Q: What does Boltzmann equation in PET-MAD, on a structure that the potential relaxed and DFT didn't give for rock salt RbI (temperature: 200)?
A: The off-diagonal share of the lattice thermal conductivity at 200 K in an MLIP-based BTE calculation is 1 %, the four-phonon scattering fraction for heat-carrying phonons at 200 K (BTE, MLIP) is 25 % and the phonon MFP at 50% of cumulative κ_L at 200 K from the Boltzmann transport equation with an MLIP is 19.2 nm.